Computed values

Compound; Space group; Theory; Bulk modulus B0 [GPa]
TiSc3Mg2S8; R-3m; DFT-r2SCAN; 77
La3MgN; Pm-3m; DFT-r2SCAN; 58